Crystal, Space group, Functional, Result
monoclinic C₃H₁₆N₆O₂S₃, No. 15, r²SCAN+rVV10, elastic constant (C46) -0.3 GPa
MgGaSn2, P4/mmm, r2SCAN meta-GGA, elastic constant (C11) 58.6 GPa; elastic constant (C12) 51.5 GPa; elastic constant (C13) 46.2 GPa; elastic constant (C33) 55.3 GPa; elastic constant (C44) 12.5 GPa; elastic constant (C66) 12.0 GPa